Simulation summary

adsorbate-free W(110), surface W atom (bonded to 10 W, and to 2 O of the adsorbate; 0.1 Å above the adsorbate-free surface's top heavy atom) beside reacted O2 (split into 2 × O (on W)), adsorbed at a surface density of 0.88 × 10¹⁴ per cm²; RPBE ΔSCF on r2SCAN+rVV10 geometries (remark: its lab check passed, but had no case like this; other products may be lower); Fermi-referenced W 4f7/2 XPS binding energy calibrated to a single measured peak: 31.61 eV; W 4f7/2 core-level shift with respect to the substrate line: 0.22 eV